amorphous HfO₂ film surface with an areal OH density of 6.7/nm², reaction O-H* + HfCp2Me2 → O-Hf(C5H5)Me2* + CpH (HfCp2Me2 = bis(cyclopentadienyl)dimethylhafnium) at a full inhibitor layer of aniline (bound by aniline + OH* → C6H6N* + H2O; 4.2 per nm²), less one molecule per cell,, cell footprint 1.19 nm², gas pressure set to 10 Pa / transition-state theory on rev-vdW-DF2//r2SCAN+rVV10 (remark: not checked against measurements; a surface atom is drawn up, over an unknown barrier; an unconfirmed saddle; one patch of a glass that a learned potential made; with estimated vibrations) / log10 of the forward rate constant from the adsorbed state (s⁻¹) at 250 °C -14.1
wurtzite AlN with Mg on 16.7% of the cation sites and Zr on 16.7% of the cation sites, (0001) film at +2% biaxial strain, one quasi-random Al32Mg8Zr8N48 cell / r2SCAN+rVV10 (remark: not checked against measurements) / low-frequency dielectric constant for E ⊥ c, clamped cell 9.72 / ε_zz (static, z ∥ c) at constant strain 14.28
gaseous PtOCl2, name: dichlorooxoplatinum / ωB97M-V//ωB97X-D3(BJ) (remark: a ground state's spin is unsure) / 2S+1 (ground state) 3
CH₃C(C)CH₂* → CH₃C(C)CH* + H* on Al/Co-terminated CoAl(110) / rev-vdW-DF2 (remark: not checked against measurements) / surface reaction energy ΔE, each adsorbate in its own cell -0.04 eV
substrate-free GeO₂ film (tetragonal rutile, P42/mnm) with (110) orientation and 4 layers of cations, (2×1) surface cell of 36 Å², 1 NH₃ adsorbed per side / LDA on r2SCAN+rVV10 geometries (remark: not checked against measurements; sensitive to the arrangement of H) / magnitude of the vacuum-level offset between the two faces 0.00 eV
alpha-Al2O3 (R-3c), Si migration by the vacancy mechanism, path: the lowest for long-range travel within one plane, on Al's site, paired with a vacancy of Al, charge -2 / r²SCAN (remark: not checked against measurements) / ΔP_min, lowest principal value of the transition-state elastic dipole tensor less the orientational average of the ground-state one (P > 0 for expansion) -2.1 eV / ΔP_2 (ΔP_1 ≤ ΔP_2 ≤ ΔP_3), principal values of the saddle-point elastic dipole minus the orientation-averaged ground-state dipole, positive = expansive 10.0 eV / largest principal value of the saddle-point elastic dipole tensor relative to the orientationally averaged ground-state dipole tensor (positive for lattice expansion) 13.5 eV
amorphous LaAlO₃ network, reaction La-O + NH3 → La-NH2 + H-O of one molecule with one La-O bond, site: one bond selected for low TS energy, length: 2.79 Å, attacked La neighbours: 6 O, leaving O neighbours: 4 La, angles to the bond at O: 87°, 127°, 130° / r2SCAN+rVV10 (remark: this method missed its lab check on reaction energies; a learned potential made the glass; other bonds change too; the search is unsure in glasses with a metal; the attacked bond doesn't fully break) / ΔE_r with respect to the isolated gas molecule and the empty glass host (exothermic if < 0) -0.51 eV
S vacancy with added 2 F near the interface of amorphous SiO2 on monolayer MoS2, 1.5 Å from interface 1 in monolayer MoS₂ / TASK (remark: one site in one model; shallow levels aren't counted; a nearby site is lower; a lower state of another sort isn't counted; the defect moves or rebonds away from this site; includes a wider rearrangement of the stack) / most stable charge state for E_F at the valence band maximum of monolayer MoS₂ 0.00 e / stable charge state with the Fermi level at the conduction band minimum of monolayer MoS₂ -1 e
electron-induced dipolar dissociation of gaseous CHF₂O into F⁻ and HCOF⁺, parent molecule: difluoromethoxy radical / B2GP-PLYP-D3(BJ)//ωB97X-D3(BJ) (remark: not checked against measurements) / thermochemical threshold at 0 K 9.95 eV
AlCl₃(ads) → AlCl₂(ads) + Cl(ads) on the W(110) surface / harmonic transition-state theory on optB88-vdW//rev-vdW-DF2 (remark: the same calculation in rev-vdW-DF2 missed its lab check on barriers; it probably has a faster way to split) / 200 °C forward rate constant, log10(k/s⁻¹) 12.0 / 300 °C forward rate constant, log10(k/s⁻¹) 12.1 / 400 °C forward rate constant, log10(k/s⁻¹) 12.2 / log₁₀ of the surface reaction probability per collision from the gas phase at 300 °C 0.0
the reaction PO* → O* + P* on Ru/Si-terminated CsCl-type RuSi(110) / harmonic transition-state theory on r2SCAN+rVV10//rev-vdW-DF2 (remark: the same calculation in rev-vdW-DF2 missed its lab check on barriers) / 200 °C forward rate constant, log10(k/s⁻¹) 4.7 / 300 °C forward rate constant, log10(k/s⁻¹) 6.2 / 400 °C forward rate constant, log10(k/s⁻¹) 7.2 / lg(k_rev/s⁻¹) at 300 °C, site-normalised, unit coverages 4.0
gaseous PHBr, name: bromohydridophosphorus / B2GP-PLYP-D3(BJ)//ωB97X-D3(BJ) (remark: not checked against measurements) / vertical ionization energy 8.99 eV / adiabatic ionization energy 8.91 eV / vertical electron affinity (VEA) 1.33 eV / electron affinity E(optimized neutral) − E(optimized anion) 1.48 eV / negative-ion vertical detachment energy 1.56 eV
perovskite SrTiO3 with 4 Ca for Sr in 8 formula units, one quasi-random cell, (001) film at +2% biaxial strain, space group Pm, pseudocubic axes a ≤ b, single domain at 0 K and fixed strain / LDA (remark: the same calculation in r2SCAN+rVV10 missed its lab check; the perovskite cell's tilts and polarity may come from its cation order; for one orientation of the dopants; the cell is polar, so this may be a frozen ferroelectric's response; omits the quantum motion that keeps real SrTiO3 non-polar) / out-of-plane differential permittivity averaged over fields from −1 to +1 MV/cm 61.0 / out-of-plane induced polarization at 1 MV/cm 5.31 μC/cm² / energy-storage density W at 1 MV/cm normal to the film 2.65 J/cm³
La on Hf's site in a stack of monoclinic HfO2(010) between TiN(001) electrodes with 7.5 more O per nm², 3.0 Å from the electrode's outer plane at interface 1, in the monoclinic HfO2, at a site bonded to 7 O, 9.4×10¹³ per cm² / r²SCAN (remark: one site in one model; includes another atom's leaving its site; includes a wider rearrangement of the stack; not checked against measurements) / formation energy for an electron chemical potential equal to the electrode Fermi level, using double-hcp La and hcp Hf as elemental references 1.79 eV
N_O in amorphous In-Ga-Zn-O (In:Ga:Zn = 3:1:2), O site, original bond lengths 1.80 Å (Ga), 2.07 Å (In), 2.24 Å (In) / HSE06 (relaxed in HSE06) (remark: a learned potential made the glass; not checked against measurements, and a related check on crystals missed; the RPA puts such levels lower in energy; one site in one model) / (+/-) thermodynamic transition level below the conduction band edge 0.35 eV
tetragonal (P42/nmc) HfO₂ co-doped with Gd on 6.25% and Ce on 3.12% of the cation sites, with compensating vacancies on 1.56% of the O sites, stress-free, Hf₂₉Gd₂CeO₆₃ SQS supercell, one configuration / r2SCAN+rVV10 / Q_Bader(Gd), mean 2.22 e / Q_Bader(Hf), mean 2.73 e / Q_Bader(Ce), mean 2.42 e / Q_Bader(O), mean -1.37 e